DFT results

r²SCAN+SOC gives P substituting for S (site 1 of 4) in Hf2ZrNbS8 [P-3m1] (1 in 24) an average DOS within approximately ±0.4 eV of the Fermi level of 0.276 states/eV per atom.